- InGaSeTe (Fmmm), +2.4% uniaxial strain along [100]: SevenNet-0 (machine-learned potential) V/N 29.8 Å³ per atom
- WMo$_5$N$_6$ (C2/m, no. 12), uniaxially strained by +2% along [010]: r2SCAN near-Fermi-level density of states (DOS, window half-width ≈ 0.4 eV) 0.450 states/eV per atom
- PtIrSi2 (Pmn21), -1% biaxial strain in the (001) plane: PBEsol V/N 14.3 Å³ per atom
- Hf2PtZn (P4mm): LAK near-Fermi-level density of states (DOS, window half-width ≈ 0.2 eV) 0.515 states/eV per atom, avg. Fermi velocity v$_F$ 4.191 10⁵ m/s